We ran GGA-PBEsol on perfect-lattice fcc Cu (pulled normal to (22-1) at 0 K with the lateral lattice held and no shear, in its smallest cell, which allows no slip, tension positive) and found that its σn at ε = 18% is 23.1 GPa, its σn at ε = 21% is 23.8 GPa, its σn at ε = 24% is 24.2 GPa, its σn at ε = 25.5% is 24.2 GPa, its σn at ε = 26.25% is 24.2 GPa and its σn at ε = 27% is 24.1 GPa.